| crystal | case | functional | remark | log10 of the site-normalised forward rate (s⁻¹) at 250 °C, reverse step neglected |
|---|---|---|---|---|
| a-SiO2 (4.1 OH/nm²) | reaction O-H* + IiPr → O* and (IiPr·H)* (IiPr = 1,3-diisopropylimidazol-2-ylidene), 1.45 nm² cell, gas at 10 Pa | transition-state theory on r²SCAN+rVV10 | this method missed its lab check on sticking probabilities; no saddle was found; one patch of a glass that a learned potential made; the reference surface relaxed to a lower form; the slab has a lower form | 4.3 |
| (2×1) oxygen-covered W(110) surface (½ ML in threefold sites) | reaction HfCl4 → HfCl3* + Cl*, 1.13 nm² cell, gas at 10 Pa | transition-state theory on optB88-vdW//r²SCAN+rVV10 | r2SCAN+rVV10 missed its lab check on sticking probabilities; no saddle was found | 4.1 |